Crystal, Symmetry, Functional, Enthalpy of formation [eV/atom]
tetragonal Cu2Pd3O5, P4_2/m, r²SCAN+U, -0.74
cubic RhPdIn2, Fm-3m, r²SCAN+rVV10, -0.53